Simulation summary

crystal	system	method	remark	result
4H-CSi	Mg replacing Si adjacent to F in an interstitial position, k configuration on the Si sublattice, M(q = +1) = 2 μ_B, M(q = 0) = 1 μ_B	HISS	the spin is unsure; such values missed their lab check	Eem for electron capture at q = +1 (vertical, if radiative) 2.33 eV; vertical electron photoionization energy of the defect in charge state 0 3.45 eV; vertical transition energy for radiative hole capture, initial charge state 0 0.23 eV; optical ionization energy (vertical) for hole detrapping from charge +1 1.35 eV
As atom on the Si site of a Si dangling bond backed by three N, near the interface of Si₃N₄ on the polar faces of Al₀.₂₅Ga₀.₇₅N	Al₀.₂₅Ga₀.₇₅N(0001̄)/a-Si₃N₄, N face, interface 2, distance 1.0 Å into a-Si₃N₄	HSE06 hybrid DFT	one site in one model; shallow levels aren't counted; includes a wider rearrangement of the stack	equilibrium charge state with EF = E_VBM of Al₀.₂₅Ga₀.₇₅N 1 e; equilibrium charge state with EF at the conduction band edge of Al₀.₂₅Ga₀.₇₅N -2 e